First-principles data

## ordered Ga0.5Al0.5N (Cm, No. 8), neutral nitrogen vacancy (site 1 of 4), -3.6% biaxial strain in the (100) plane (hexagonal {0001}), 32-atom supercell, referenced to the pure elements
MACE-MPA-0 (machine-learned potential) results
ΔE_f: 4.0 eV

## ordered Ga0.5Al0.5P (R3m, No. 160), neutral phosphorus vacancy (next to 3 Al and 1 Ga), periodic cell with 28 atoms
LDA results
remark: doubtful
net magnetic moment of the simulation cell (spin only): 0.438 μB
maximum local spin moment: 0.066 μB

## ordered Sn0.375Si0.125Ge0.5 (P3m1, No. 156)
optB88-vdW results
N(E) within ~0.4 eV of E_F: 0.086 states/eV per atom

## Ag2Ga2SrZr (100) surface (Imm2, No. 44), 6.4-Å-thick slab
r2SCAN results
N(E) within ~0.2 eV of E_F: 0.737 states/eV per atom

## AlAsGa2P2 (11-20) surface (P3m1, No. 156), 7.8-Å-thick slab
PBE0@PBE results
conduction band minimum below the vacuum level: 3.6 eV

## GaInO3 (R-3, No. 148)
HSE06@PBE results
theoretical largest energy gap near the Fermi level: 3.286 eV
theoretical gap between the highest occupied and lowest unoccupied levels: 3.286 eV
experiment: GaInO3 (β-Ga2O3 type, C2/m): band gap = 3.3 eV (approximate)

## PdPt3Si4 (Pm, No. 6), neutral silicon vacancy (site 1 of 4), periodic cell with 32 atoms
WC results
N(E) within ~0.4 eV of E_F: 0.237 states/eV per atom

## AsBiLi2O6 (R3, No. 146)
GW (G0W0 from PBE) results
theoretical electronic band gap: 3.0 eV